Compound & Space group & Method & Energy of mixing from CuZn2InSe4 and AgZn2InSe4 in the I-42m structure [meV/atom] \\
\hline
CuAgZn$_4$In$_2$Se$_8$ & Amm2 & r2SCAN & 4.013 \\